Computed values

ScTi₄Rh₅ (101) (P4/mmm), 11.7 Å film by PBEsol => E_surf 2.33 J/m^2
SrPt₃Si₂ (101̄0) (P6₃/mmc), 10.9 Å film by r2SCAN => work function Φ 4.26 eV